At the HSE level, missing O atom with H added, near the boundary of amorphous Al₂O₃ on amorphous SiO₂ (1.7 angstroms inside the SiO₂ (amorphous) from interface 1) (remark: one site in one model; a metastable level; this method missed its lab check) shows a trap energy E_T − E_V for the 0/-1 transition, with respect to the a-Al₂O₃ valence band of 3.85 eV.